Calculated properties

HSE06 (partly with r2SCAN force constants) + T-matrix and Boltzmann transport gives interstitial P in wurtzite GaN (P63mc) (neutral, 1 unpaired electron, averaged over directions) (remark: the same calculation in r2SCAN missed its lab check; leaves out scattering by the defect's spin or reorientation; from a small supercell, whose images affect the defect strongly) a defect density required to reduce the lattice thermal conductivity by 10% at 300 K of 4.7e+18 cm⁻³ and a defect density required to reduce the lattice thermal conductivity by 50% at 300 K of 6.7e+19 cm⁻³. HSE06 (partly with r2SCAN force constants) + T-matrix and Boltzmann transport predicts that interstitial Al in BN (F-43m) (charge +1, no free-carrier scattering) (remark: the same calculation in r2SCAN missed its lab check on dopants that give free carriers; the defect's scattering is probably a little low; from a small supercell, whose images affect the defect strongly) has a defect density required to reduce the lattice thermal conductivity by 10% at 300 K of 1.5e+18 cm⁻³ and a defect density required to reduce the lattice thermal conductivity by 50% at 300 K of 2.3e+19 cm⁻³. r2SCAN + T-matrix and Boltzmann transport gives Al_i in periclase (MgO) (+1 charge state, excluding phonon scattering by free carriers) (remark: this method missed its lab check on dopants that give free carriers; the defect's scattering is probably a little low) a defect density required to reduce the lattice thermal conductivity by 10% at 300 K of 9.9e+18 cm⁻³ and a defect density required to reduce the lattice thermal conductivity by 50% at 300 K of 1.4e+20 cm⁻³. PBEsol (partly with r2SCAN force constants) + T-matrix and Boltzmann transport gives W on C's site in C (Fd-3m) (charge +2, W relaxed off the site, no free-carrier scattering) (remark: the same calculation in r2SCAN missed its lab check on dopants that give free carriers; from a small supercell, whose images affect the defect strongly) a defect density required to reduce the lattice thermal conductivity by 10% at 300 K of 7.1e+17 cm⁻³ and a defect density required to reduce the lattice thermal conductivity by 50% at 300 K of 1.1e+19 cm⁻³. HSE06 (partly with r2SCAN force constants) + T-matrix and Boltzmann transport gives interstitial C in bixbyite In2O3 (Ia-3) (charge +4, no free-carrier scattering) (remark: the same calculation in r2SCAN missed its lab check on dopants that give free carriers; the defect's scattering is probably a little low) a defect density required to reduce the lattice thermal conductivity by 10% at 300 K of 1.4e+19 cm⁻³ and a defect density required to reduce the lattice thermal conductivity by 50% at 300 K of 2.5e+20 cm⁻³. PBEsol (partly with r2SCAN force constants) + T-matrix and Boltzmann transport gives Zn_i in zinc-blende InAs (+2 charge state, excluding phonon scattering by free carriers) (remark: the same calculation in r2SCAN missed its lab check on dopants that give free carriers; the defect's scattering is probably a little low; the host's gap nearly or wholly closes in this functional) a defect density required to reduce the lattice thermal conductivity by 10% at 300 K of 1e+19 cm⁻³ and a defect density required to reduce the lattice thermal conductivity by 50% at 300 K of 2e+20 cm⁻³.